Computed values

compound & case & functional & remark & result \\
\hline
a-InGaZnO₄ model prepared by cooling at 3 K/ps & O atom (bonded to 1 In, 1 Ga and 2 Zn; 3.04 Å from the defect) at an O vacancy (charge 0; the missing O was bonded to 1 Ga and 2 Zn; nearest metals Ga at 1.4 Å, Zn at 1.8 Å, Zn at 1.9 Å, Ga at 2.9 Å and Ga at 3.0 Å) & HSE06 on r2SCAN geometries & such values missed their lab check; a learned potential made the glass & quadrupole coupling C_Q of ¹⁷O -0.69 MHz \\
In-Zn-O in the amorphous phase (In:Zn at. ratio 1:1) & O atom (bonded to 4 Zn; 2.95 Å from the defect) at interstitial H (charge -1; as H on metal; nearest metals Zn at 1.7 Å, In at 1.8 Å, In at 3.1 Å, Zn at 3.1 Å and In at 3.3 Å) & HSE06 on r2SCAN geometries & such values missed their lab check; a learned potential made the glass; usually not the lowest form at this charge; includes a lasting rearrangement of the glass & quadrupole coupling C_Q of ¹⁷O 1.91 MHz \\
amorphous InGaZnO_x (In/Ga/Zn molar ratio 10/1/1) & O atom (bonded to 2 In and 1 Ga at 1.89 to 2.12 Å), non-defective cell, melt-quench realization 3 & DFT-r2SCAN & such values missed their lab check; a learned potential made the glass & quadrupole coupling C_Q of ¹⁷O 4.42 MHz; field-gradient asymmetry η 0.24 \\
amorphous InGaZnO_x (In/Ga/Zn molar ratio 3/1/2) & O atom (bonded to 4 In; 2.60 Å from the defect) at an O vacancy holding two H (charge +2; as one H on metal and a hydroxyl; the missing O was bonded to 4 In; nearest metals In at 2.0 Å, In at 2.2 Å, In at 2.3 Å, In at 2.5 Å and Ga at 3.5 Å) & LAK on r2SCAN geometries & such values missed their lab check; a learned potential made the glass; includes a lasting rearrangement of the glass & quadrupole coupling C_Q of ¹⁷O -2.26 MHz \\